Simulation summary

With r2SCAN meta-GGA, we obtain for PbSnPo2(10-10) surface (R-3m, rhombohedral) (8.0 Å thick film) an ionization energy of 4.75 eV.
Calculations on the (100) surface of CaMn2NP (Cmcm) (3.6 Å film) with HSE06 hybrid DFT yield a net moment of 2.00 μB/atom.
With SevenNet-l3i5 (machine-learned potential), we obtain for H4NF-III an elastic constant C11 of 95.58 GPa, an elastic constant C12 of 42.07 GPa and an elastic constant C44 of -12.71 GPa.
With DFT (PBEsol), we obtain for a neutral vacant Al site (Va_{Al}) in MoCuAl2 (Cmmm, orthorhombic) (32 atoms/cell) a density of states within about 0.4 eV of the Fermi level of 0.444 states/eV per atom.
With r2SCAN+rVV10, we obtain for CsRbMgI4 (I4mm) a volume of 43.9 Å³/atom.
With r2SCAN meta-GGA, we obtain for FrPbCO3F (P-6m2, hexagonal) a mean electron mass of 0.54 m_e.
With r2SCAN meta-GGA, we obtain for MoFe4 (I4/m, tetragonal) (remark: doubtful) an energy of formation of 0.08 eV/atom.
Calculations on a two-dimensional structure of In4Al3GaS6Se2 with DFT (PBEsol) yield an energy of mixing from In2Ga2S3Se and In2Al2S3Se as such sheets of 4.909 meV/atom.